Simulation summary

* rhombohedral copper (Cu) (R-3m, No. 166): HSEsol N(E) within ~0.2 eV of E_F 0.235 states/eV per atom, average electron speed at the Fermi level 13.13 10⁵ m/s
* monoclinic Mo2V2S5Se3 (Pm, No. 6), Sb(V) (next to 1 S and 5 Se), 1 in 4: LDA N(E) within ~0.4 eV of E_F 0.500 states/eV per atom, largest on-site spin moment 0.004 Bohr magnetons
* monoclinic K2PbSeTe (P21/m, No. 11): HSE cell volume per atom 41.8 Å³/atom
* tetragonal NiIn2Te4 (I-4, No. 82), Fe(Ni), 1 in 5: r²SCAN cell length a 6.139 Å, cell length c 12.43 Å, mean distance between the dopant and its 4 nearest neighbours 2.645 Å, relative change in volume per atom 4.299 %
* YbNi2Sn (Pm-3m): AM05 (remark: doubtful: it includes the strain energy of another functional's geometry) E_form -0.27 eV per atom
* tetragonal Mg9In2Al (P4/mmm, No. 123), neutral V(Mg) (site 1 of 4), 48-atom cell, from the pure elements: HSE (remark: doubtful: it includes the strain energy of another functional's geometry) defect formation energy 0.81 eV
* rhombohedral Y3ScO6 (R-3, No. 148), Zn(Sc) (site 1 of 2), 1 in 4: r²SCAN cell length a 9.465 Å, cell length c 10.82 Å, mean distance between the dopant and its 6 nearest neighbours 2.078 Å, relative change in volume per atom -0.795 %
* LiLuSTe (P3m1), (11-20) surface, 8.2 Å film: GGA-PBEsol surface energy γ 0.59 J/m2